Computed values

| Formula | Method | Remark | Result |
|---|---|---|---|
| film of zirconium(0001) on matlockite-structured lanthanum oxychloride (001) | r2SCAN+rVV10 | this method failed a lab check: a work of adhesion's change between two substrates | reversible work per unit area to separate the interface into two free surfaces 0.90 J m-2; metal–substrate work of adhesion W_a (not exceeding 2σ_metal) 0.90 J m-2; contact angle 123 ° |
| 1L hafnium diselenide supported on titanium carbide (100) | r2SCAN+rVV10 | - | unrelaxed work of separation W_sep 0.402 J m-2; equilibrium interlayer distance d_eq 3.161 Å; contact work function 4.701 eV; vacuum level with the sheet relative to that without it 0.286 eV |